Compound	Symmetry	Case	Theory	Remark	Result	experimental value
PdTeSe	P213	-	DFT-PBE	-	density of states within about 0.4 eV of the Fermi level 0.541 states/eV per atom	-
GeS2Sb2Te2	R3m	-	rev-vdW-DF2	-	lattice constant a 4.092 Å; lattice constant c 39.07 Å	-
(11-20) CoNiPd surface	P3m1	5.3-Å-thick slab	EAM (force field)	-	surface energy 1.88 J/m2	-
FeH4MnO4	P2/m	2D form, number of layers: 1	r2SCAN+rVV10	not the ground state	electron affinity 1.26 eV	-
AlGaIn2O6	P-6m2	neutral oxygen vacancy (next to 1 Ga and 3 In), 30-atom supercell, elemental reference states	DFT-PBE	-	formation energy 4.19 eV	-
(100) ε-Cu3Sn surface	Pmmn	4.3-Å-thick slab	DFT-PBEsol	-	surface energy 1.10 J/m2	-
(010) VW surface	Cmmm	8.8-Å-thick slab	DFT-PBE	-	density of states within about 0.2 eV of the Fermi level 0.890 states/eV per atom	-
Zn2SeTe	P3m1	(11-20) surface, 8.4 Å film	HSE06@PBE	-	electron affinity 3.45 eV	-
Hf3N2O3	Cmcm	-	MACE-MPA-0+D3(BJ) (machine-learned potential)	-	volume 14.0 Å³/atom	-
MoSSe2TeW	Pm	-	r2SCAN+D3(BJ)	-	formation energy -0.63 eV/atom	-
antifluorite sodium selenide	-	-	DFT-PBE	-	lattice constant a 6.849 Å; density 2.583 g/cm³; mean distance to the nearest neighbour 2.966 Å; mean distance from Na to its 4 nearest neighbours 2.966 Å	a = 6.823 Å (antifluorite), density 2.625 g/cm³ (C1)
(100) D022 vanadium trialuminide surface	-	7.5-Å-thick slab	DFT-PBEsol	-	net magnetic moment 0.12 μB/atom	-